Simulation summary

r²SCAN run on interstitial Cl near the interface of amorphous Al2O3 on amorphous InGaZnO4, 0.9 Å into the amorphous InGaZnO4 from interface 1, bonded to 1 Ga + 1 Zn at charge +1, bonded to 1 Ga + 1 Zn at charge -1, Fermi level at the VBM of amorphous InGaZnO4, against Cl2 molecules (remark: one site in one model; includes a wider rearrangement of the stack; the defect moves or rebonds away from this site; not checked against measurements) finished: defect formation energy E_f for q = +1 = 0.01 eV, defect formation energy E_f for q = 0 = 0.55 eV
HISS run on a W vacancy near the interface of amorphous HfO2 on monolayer WSe2, 3.2 Å into the monolayer WSe2 from interface 1, at a site bonded to 6 Se, Fermi level at the VBM of monolayer WSe2, against bcc W (remark: one site in one model; the defect moves or rebonds away from this site; not converged with the cell's size; a hybrid's energy for a metal is a doubtful reference; not checked against measurements) finished: defect formation energy E_f for q = +3 = 4.68 eV
r2SCAN+rVV10 run on S_O substitutional defect near the interface of amorphous HfO₂ on 1L WS₂, 3.0 Å into the amorphous HfO2 from interface 1, at a site bonded to 3 Hf, Fermi level at the VBM of monolayer WS2, against orthorhombic S8 and O2 molecules (remark: one site in one model; includes a wider rearrangement of the stack; not checked against measurements) finished: defect formation energy E_f for q = +1 = 4.59 eV
r2SCAN+rVV10//rev-vdW-DF2 run on AlH2(N(CH3)3) adsorbed on Al/Cu-terminated η2-CuAl(001) (axes b < c < a) (remark: the same calculation in rev-vdW-DF2 missed its lab check) finished: formation energy referenced to solid Al and gas-phase CH₄, NH₃ and H₂ = 1.07 eV
rev-vdW-DF2 run on AlHF on Al-terminated Ni₂Al₃(10-11) (remark: this method missed its lab check) finished: energy of formation from Al(s) and HF(g) = -2.20 eV
HSE06 run on C_Si near the interface of SiO₂ on polar 4H-SiC faces, structure model 3, 0.8 Å into the 4H-SiC from interface 1, the Si face, (0001), of 4H-SiC against SiO2, at a site bonded to 3 C + 1 O, Fermi level at the VBM of 4H-SiC, against graphite and Si (remark: one site in one model; not checked against measurements) finished: defect formation energy E_f for q = +1 = 5.36 eV, defect formation energy E_f for q = 0 = 5.28 eV, defect formation energy E_f for q = -1 = 7.66 eV, defect formation energy E_f for q = -2 = 10.67 eV
HSE06 run on O interstitial near the interface between HfO₂/SiO₂ and Si₀.₇₅Ge₀.₂₅(001) strained to Si, 0.0 Å into the Si0.75Ge0.25 from interface 1, the upper (001) face of Si0.75Ge0.25 against SiO2, bonded to 2 Si at charge 0, bonded to 2 Si at charge -2, Fermi level at the VBM of Si0.75Ge0.25, against O2 molecules (remark: one site in one model; its rebonding leaves an atom further out short of a bond; not checked against measurements) finished: defect formation energy E_f for q = -2 = 0.16 eV
rev-vdW-DF2 run on Al(N(CH3)2)(iPr-amd) adsorbed on Al-terminated NiAl(100), iPr-amd: N,N'-diisopropylacetamidinate (remark: this method missed its lab check) finished: formation energy referenced to solid Al and gas-phase CH₄, NH₃ and H₂ = 4.82 eV
rev-vdW-DF2 run on SiH2CH3 adsorbed on Co/Si-terminated CoSi(100) precovered with 1.9 (Cp) per nm², 1.56 nm² cell (remark: this method missed its lab check on clean surfaces) finished: reaction energy to form it from the gases CH₄, SiH₄ and H₂ = -1.07 eV
rev-vdW-DF2 run on atomic H on Al–Ir-terminated IrAl(110) in the presence of 7.8 adsorbed CH₃ per nm², 1.02 nm² cell (remark: this method missed its lab check on clean surfaces) finished: formation energy E_f with respect to gaseous H₂ = -0.38 eV, coverage-induced change in adsorption energy from the clean surface (positive if weaker) = 0.24 eV
optB88-vdW//rev-vdW-DF2 run on OH adsorbed on Si-terminated PtSi(011) (axes b < a < c) precovered with 15.8 Si per nm², 1.58 nm² cell (remark: the same calculation in rev-vdW-DF2 missed its lab check on clean surfaces; the surface itself rearranges; the layer rearranges into a lower form than its reference; the search may have missed a lower arrangement of the layer) finished: E_f (vs. H₂O(g), H₂(g)) = -1.50 eV, coverage-induced change in adsorption energy from the clean surface (positive if weaker) = 0.01 eV
HSE06 run on a Si vacancy near the interface of Al2O3 on Si(001), 1.8 Å into the Si from interface 2, the lower (001) face of Si against Al2O3, at a site bonded to 4 Si, Fermi level at the VBM of Si, against Si (remark: one site in one model; includes a wider rearrangement of the stack; not checked against measurements) finished: defect formation energy E_f for q = +1 = 2.55 eV